Computed values

compound, space group, functional, result
KIO2Cl2, Cmcm, r2SCAN+rVV10, V/N 25.1 Å³/atom
ZrGeF6, P2/c, r2SCAN+rVV10, magnitude of CQ(Ge) 62.3 MHz; maximum germanium nuclear quadrupole resonance (NQR) frequency 10.2 MHz